Simulation summary

C (carbon) (space group Fd-3m), complex formed by B at a substitutional site and O at a substitutional site, charge 0, spin 1/2, about Cs symmetry, nucleus: C with 4 C at 1.53 to 1.55 Å, 2.32 Å from the atom with the most spin, mean of 2 alike / PBEsol on HSE06 geometries / ¹³C isotropic hyperfine parameter a_iso: 38.7 MHz / axial component b of the carbon-13 hyperfine tensor (A∥ = a + 2b): 4.45 MHz / Voronoi atomic spin population ρ: 0.039 electrons